First-principles data

Q: What does r2SCAN with half a core hole give for an O atom (neighbours Zn at 1.94 Å (which has 4 O), Zn at 2.05 Å (4 O), In at 2.11 Å (4 O), In at 2.41 Å (6 O)) in low-density amorphous InGaZnO$_{4}$ (5.24 g/cm³) (pristine, quenched model 4, 1 eV broadening, energies calibrated against the measured ZnO peak) (remark: not checked against measurements; a learned potential made the glass)?
A: The oxygen K-edge photoabsorption cross section at peak 1 of 2 is 1.36 Mb and the maximum cross-section σ$_{max}$ of O K-edge absorption peak 2 of 2 is 0.45 Mb.